r²SCAN predicts that matlockite-type BaFI (100) (space group P4/nmm, no. 129) (thickness t = 4.6 Å) (remark: doubtful: it includes the strain energy of another functional's geometry) has a surface energy of 0.2 J m-2.